First-principles data

formula, symmetry, case, functional, remark, result
reaction Mo(PF3)6(g) + 8/3 SiH3Cl(g) → MoSi2(s) + 2/3 SiCl4(g) + 6 PF3(g) + 4 H2(g), -, -, RPBE//rev-vdW-DF2, "this method missed its lab check, putting depositions too far uphill", ΔE_elec of reaction 0.43 eV; ΔG at 200 °C with each gas at 1 bar -4.86 eV; ΔG at 300 °C with each gas at 1 bar -5.84 eV; ΔG at 400 °C with each gas at 1 bar -6.82 eV
SiH2Cl2/RuO2(110) adsorption system with a bare substrate, -, 0.85 intact molecules per nm², r2SCAN+rVV10, "the slab's magnetism is unchecked; the slab's magnetism is probably much exaggerated; at best metastable, as a reacted form is lower in r2SCAN+rVV10", shortest adsorbate–surface Cl–Ru distance 2.60 angstrom; largest Si-Cl bond length change upon adsorption 0.032 angstrom; largest Si-H bond length change upon adsorption -0.013 angstrom
orthorhombic Pca2_1 Hf0.5Zr0.5O2 with Al and Ti on 6.25% and 3.12% of the cation sites and compensating V_O on 1.56% of the O sites, -, "0 GPa, Zr15Hf14Al2TiO63 quasirandom supercell, single configuration", DFT (LDA), -, "tr(ε^S)/3 (static, relative) 25.3; static dielectric constant along the long a axis at fixed strain 20.4; constant-strain static dielectric constant, b-axis component 26.7; static dielectric tensor component ε33 at fixed strain, with 3 along the polar axis c 28.8"
gaseous P(iPr)3, -, name: triisopropylphosphine, binary-encounter-Bethe (BEB) theory on Hartree-Fock orbitals with an ωB97M-V threshold, not checked against measurements, electron-impact total ionization cross section (TICS) at 8 eV 0.0228 Å²; electron-impact total ionization cross section (TICS) at 10 eV 0.626 Å²; electron-impact total ionization cross section (TICS) at 12 eV 1.37 Å²; electron-impact total ionization cross section (TICS) at 15 eV 3.56 Å²; electron-impact total ionization cross section (TICS) at 20 eV 9.69 Å²; electron-impact total ionization cross section (TICS) at 30 eV 18.8 Å²
P substituted at the Ni position in non-crystalline Ni60Nb40, -, unweighted average over sites, DFT-r2SCAN, not checked against measurements; a learned potential made the glass; only 2 sites gave a value, E_sub (vs. bulk P and bulk Ni) -1.52 eV
cleavage of Al(CH3)F* into Al(CH3)* + F* on a D0₂₃ ZrAl3(110) slab terminated by Al, -, -, optB88-vdW//rev-vdW-DF2, the same calculation in rev-vdW-DF2 missed its lab check, barrier height from the adsorbed reactant to the transition state 0.46 eV
one Nb atom replacing one Si atom 0.4 Å under the Si-terminated (10-12) face of TaSi2, -, -, r2SCAN+rVV10 on rescaled rev-vdW-DF2 geometries, the same calculation in rev-vdW-DF2 missed its lab check on pure metals, "substitution energy E_sub (Nb on the Si site, elemental solid reference states) 1.61 eV; ΔE_seg (this site minus the equivalent site at 4.2 Å depth) -0.29 eV"
Al substituting for Ti at the (131) twin boundary in C54 TiSi2, -, "1.37 solute atoms per nm², with a the shortest axis and c the longest", LAK + Landauer transport, the same calculation in r2SCAN missed its lab check on pure metals' clean boundaries; may not be converged, ΔRA relative to the clean boundary -0.17 fΩ m²; Sharvin-corrected specific resistance 1.74 fΩ m²; mean electron reflection probability 52.2 %; conductance per area from the Landauer formula 0.3002 ×10¹⁵ S/m²
the reaction Si3H8* → SiH3SiHSiH3* + H* on Si-terminated NbSi2(10-12) precovered with 5.2 I per nm², -, 1.53 nm² cell, rev-vdW-DF2, "this method missed its lab check on clean surfaces' barriers; the surface itself rearranges; the layer rearranges into a higher form than its reference, and a lower one may exist", reverse barrier referenced to the products adsorbed separately 0.84 eV
C dangling bond (three Si back bonds) near the interface of SiO2 with the polar faces of 4H-SiC, -, "0.8 Å into the 4H-SiC from interface 2, the C face, (000-1), of 4H-SiC against SiO2, total charge 0, reaction: C-H + HCl → C-Cl + H2", DFT-HSE06, one path at one site in one model; the reactants have a lower arrangement; not checked against measurements, ΔEIS relative to a lone neutral passivated DB and HCl gas 0.72 eV
L12 ScIr3, Pm-3m, -, RPBE + Boltzmann transport, the same calculation in r2SCAN missed its lab check, ρph(295 K) 23.0 micro-ohm cm; ρph(373 K) 28.8 micro-ohm cm
a-In-Zn-O (cation ratio In:Zn = 1:2), -, "O atom (bonded to 1 In and 3 Zn; 2.82 Å from the defect) at an O vacancy holding one H (charge +1; as H on metal; the missing O was bonded to 2 In and 1 Zn; nearest metals Zn at 1.8 Å, In at 2.0 Å, In at 2.3 Å, In at 3.2 Å and Zn at 3.5 Å)", LAK on r2SCAN geometries, such values missed their lab check; a learned potential made the glass, C_Q (e²qQ/h) of ¹⁷O -1.26 MHz